First-principles data

Q: What does r²SCAN+rVV10 in VASP give for pseudomorphic Fe on graphene (remark: this method missed its lab check on wetting)?
A: The Eb per atom at 1 ML vs. free atoms (positive = bound) is 3.26 eV.

Task: estimate the r²SCAN molecular dynamics result for one impact of a neutral 15 eV Ar atom on clean m-HfO₂(1̄11) (incident along the normal, on a line that passes 0.80 Å from O 1.2 Å below the top and 1.59 Å from Hf 1.2 Å below the top, slab at 0 K) (remark: not checked against measurements; one trajectory, not a mean).
Answer: residual broken-bond count in the slab 0.00

Task: estimate the DFT (PBEsol) result for a single Cu adatom on Ru(0001) with Ni in a quarter of its top layer (remark: not checked against measurements; the added element's arrangement is assumed).
Answer: ΔE_hop, easy direction 0.149 eV

Task: estimate the PBEsol ΔSCF on r²SCAN+rVV10 geometries result for a Si atom (in C3H9Si; bonded to 3 C, and to Ge of the surface) of the adsorbed product of the step Ge-H* + SiMe3(NMe2) → Ge-SiMe3* + HNMe2 on Ge(100)-(2×1) with two H atoms per dimer, one at each end (adsorbed at a surface density of 0.78 × 10¹⁴ per cm²) (remark: its lab check passed, but had no case like this; the product may have lower forms).
Answer: Si 2p3/2 core-level binding energy (CLBE, from the surface's pre-adsorption vacuum level, aligned to one measured peak) 104.52 eV

Q: What does transition-state theory on rev-vdW-DF2//r²SCAN+rVV10 give for tetrakis(dimethylamido)hafnium adsorbed on a full inhibitor layer of 2,2,6,6-tetramethyl-3,5-heptanedione (enol) (bound by Hthd + OH* → C11H19O2* + H2O; 1.4 per nm²), less one molecule per cell, on a-SiO₂ slab with 4.1 surface OH per nm² (supercell area 1.45 nm², p_gas = 10 Pa) (remark: not checked against measurements; one patch of a glass that a learned potential made; the slab has a lower form; with estimated vibrations)?
A: The log10 of the fractional coverage of physisorbed or chemisorbed intact molecules in equilibrium with the gas at 250 °C, not counting reactions is -10.1.

Task: estimate the optB88-vdW//rev-vdW-DF2 result for the reaction Mo(PhEt)2* → Mo(cyclo[C(CHCH3)CHCHCHCHCH])(PhEt)* + H* on Mo(110) precovered with 1.1 PhEt per nm² (1.75 nm² cell, PhEt: ethylbenzene) (remark: the same calculation in rev-vdW-DF2 missed its lab check on clean surfaces' barriers; any barrier to entering the layer is left out).
Answer: Ea,app (from the gas-phase reactant) -1.52 eV

Q: What does PBEsol (partly with r²SCAN force constants) + T-matrix and Boltzmann transport give for the Cuᵢ defect in gallium(III) nitride (q = +1, defect density 1×10²⁰ cm⁻³, without phonon-carrier scattering, orientational average) (remark: the same calculation in r2SCAN missed its lab check on dopants that give free carriers; the defect's scattering is probably a little low)?
A: The κL at 200 K is 153 W/mK, the κL at 400 K is 81.0 W/mK and the κL at 600 K is 57.8 W/mK.

Q: What does r2SCAN meta-GGA give for the Oᵢ defect in cubic elemental silver (space group Fm3̄m, #225) (lowest-energy site, O coordinated by 6 Ag)?
A: The O Bader charge is -1.03 e and the V_Bader(O) is 9.7 Å3.